Computed values

Cs3W2Cl9 (P63/mmc) was studied in r2SCAN+U+rVV10, where its hole mass (in the ab plane) equals 3.7 m_e. Within r2SCAN+rVV10, Cs₃NaZn₂Cl₈ (P3̄m1) is found to have a hole mass (in the ab plane) of 5.2 m_e and a hole mass (along c) of 42 m_e. Within r2SCAN+U, chromium(III) phosphate (P1̄) is found to have a hole mass (along a) of 3.5 m_e. Within r2SCAN, Li₂PaIrO₆ (R3̄) is found to have a hole mass (in the ab plane) of 3.0 m_e and a hole mass (along c) of 4.2 m_e. Cs₂BiSb₂ (Fmmm) was studied in r2SCAN+rVV10, where its hole mass (along b) equals 0.35 m_e, its hole mass (along a) equals 0.56 m_e and its hole mass (along c) equals 0.79 m_e. C₈H₈O₄Zn (P1̄) was studied in r2SCAN+rVV10, where its hole mass (along b) equals 2.9 m_e and its hole mass (at 4° from a) equals 37 m_e. Rb₂LaPmSe₄ (P2/m) was studied in r2SCAN+rVV10, where its hole mass (along a) equals 0.66 m_e, its hole mass (along b) equals 0.68 m_e and its hole mass (normal to the ab plane) equals 3.3 m_e. BaCuZnF₇ (P2₁/c) was studied in r2SCAN, where its hole mass (at 9° from the normal to the ab plane) equals 13 m_e and its hole mass (at 9° from a) equals 42 m_e.